the gas-phase dissociative electron attachment e⁻ + Al(O)H → AlH⁻ + O by ωB97M-V//ωB97X-D3(BJ) (remark: not checked against measurements) -> 0 K thermochemical limit for the reaction 5.04 eV
gas-phase dissociative ionization e⁻ + AlH2(hmds) → AlH(hmds)⁺ (rearranged) + H + 2 e⁻, hmds: bis(trimethylsilyl)amido by PBE0-D3(BJ)//ωB97X-D3(BJ) (remark: not checked against measurements) -> 0 K thermochemical limit for the reaction 8.99 eV
F⁻ + MoF4(NH2)⁺ ion-pair channel of gas-phase MoF5(NH2) under electron impact by CCSD(T)//ωB97X-D3(BJ) (remark: not checked against measurements; some of this molecule's thresholds have a large triples correction) -> 0 K thermochemical limit for the reaction 9.34 eV
gas-phase dissociative electron attachment e⁻ + BMe2(StBu) → BMe(StBu) + CH3⁻ by ωB97M-V//ωB97X-D3(BJ) (remark: not checked against measurements) -> 0 K thermochemical limit for the reaction 4.21 eV
gas-phase ion-pair formation e⁻ + IrCp(thf) → IrCp⁻ + THF⁺ + e⁻, thf: tetrahydrofuran by PBE0-D3(BJ)//ωB97X-D3(BJ) (remark: not checked against measurements; a ground state's spin is unsure) -> 0 K thermochemical limit for the reaction 9.13 eV
gas-phase dissociative ionization e⁻ + HfH(NMe2) → HfH + NMe2⁺ + 2 e⁻ by PBE0-D3(BJ)//ωB97X-D3(BJ) (remark: not checked against measurements; the spin-orbit correction may lower a closed shell slightly too much; a ground state's spin is unsure; the ion is taken intact, though it has a lower isomer) -> 0 K thermochemical limit for the reaction 12.76 eV
gas-phase reaction e + SiH(SH) → Si(SH) + H⁺ + 2e by B2GP-PLYP-D3(BJ)//ωB97X-D3(BJ) (remark: not checked against measurements) -> 0 K thermochemical limit for the reaction 16.67 eV
gas-phase electron-impact dissociative ionization e + SiFCl2I → SiFClI⁺ + Cl + 2e by CCSD(T)//ωB97X-D3(BJ) (remark: not checked against measurements) -> 0 K thermochemical limit for the reaction 12.45 eV